Calculated properties

r²SCAN run on Pd8Zn (I4/mmm) finished: absorption of a small sphere in water (400 to 700 nm) = 17 μm²/μm³, absorption of a small sphere in water (700 to 1350 nm) = 3.2 μm²/μm³
r2SCAN+rVV10 run on C11H11N3O3 (P21) finished: electrons per atom (filled shells, N 2p) = 3.2, band centre from the valence band top (filled shells, N 2p) = -6.11 eV
HSE run on Sr3MgGe2O8 (P-3m1) finished: calculated band gap = 5.65 eV
r²SCAN run on MnSn(PO4)2 (P21/m), 119Sn nuclear gamma resonance (NGR) spectrum finished: isomer shift against CaSnO3 or SnO2 (Sn) = -0.06 mm/s, quadrupole splitting (Sn) = -0.79 mm/s, field gradient Vzz (Sn) = 8.68 ×10²¹ V/m², field gradient's asymmetry (Sn) = 0.78
r²SCAN run on ScHfGa2 (P4/mmm) finished: colour CIELAB (L*) = 76, colour CIELAB (a*) = -1, colour CIELAB (b*) = 2, colour CIELAB (C*) = 2
r2SCAN+SOC run on Ag2ZnSiTe4 (I-42m) finished: valence spin splitting = 0.00 meV, valence spin splitting coefficient α = 0.25 eV Å, conduction spin splitting = 0.00 meV, conduction spin splitting coefficient α = 0.08 eV Å
r²SCAN run on Zr3MoMn8 (P1) finished: bulk modulus = 88 GPa
r²SCAN run on TaPt6Cu (P4/mmm) (remark: metallic, and in good metals electrons carry most of the heat) finished: bulk over shear modulus = 2.81, longitudinal sound speed = 4.42 km/s, transverse sound speed = 2.17 km/s, mean sound speed = 2.44 km/s, Debye temperature = 294 K, minimum lattice thermal conductivity = 0.80 W/(m K)
r²SCAN run on Sc2Cu2Ag (P4/mbm) finished: states at the Fermi level = 0.75 per eV per atom
r²SCAN run on AuTaS2 (P-6m2) finished: elastic constant (C11) = 179 GPa, elastic constant (C12) = 48.9 GPa, elastic constant (C13) = 84.7 GPa, elastic constant (C33) = 395 GPa, elastic constant (C44) = 27.0 GPa
r2SCAN+rVV10 run on Ba2Ca3Sb4 (P21/c) finished: field gradient Vzz (Ba) = 3.80 ×10²¹ V/m², field gradient's asymmetry (Ba) = 0.54, quadrupole coupling size (Ba) = 21.7 MHz, highest NQR line (Ba) = 11.4 MHz
r2SCAN+U run on La16Ni8O33 (I-4) finished: states at the Fermi level = 0.042 per eV per atom
r2SCAN+SOC run on C8H17NO2 (P21) finished: r2SCAN gap with the coupling = 5.46 eV
r2SCAN+rVV10 run on Ra2IBrF2 (P4mm) finished: energy above hull = 11 meV/atom, cohesive energy = 4.62 eV/atom, density = 6.65 g/cm³, formation energy with spin-orbit coupling = -3.269 eV/atom
r²SCAN run on CuBO2 (I-42d) finished: distance to the next valence band = 0.00 eV
r²SCAN run on Sr2Ca7Mg2 (C2/m) finished: states at the Fermi level per eV per atom of its element (Sr 4d) = 1.27, states at the Fermi level per eV per atom of its element (Ca 3d) = 0.83